DFT results

| Crystal | Space group | Theory | La 5d PDOS per atom integrated over occupied states | DOS-weighted average of E − EF over occupied La 5d states [eV] | La 4f PDOS per atom integrated over occupied states | DOS-weighted average of E − EF over occupied La 4f states [eV] | Ni 3d PDOS per atom integrated over occupied states | DOS-weighted average of E − EF over occupied Ni 3d states [eV] |
|---|---|---|---|---|---|---|---|---|
| LaNiSi2 | Cmcm | r2SCAN meta-GGA | 2.4 | -2.79 | 0.2 | -1.92 | 8.8 | -2.33 |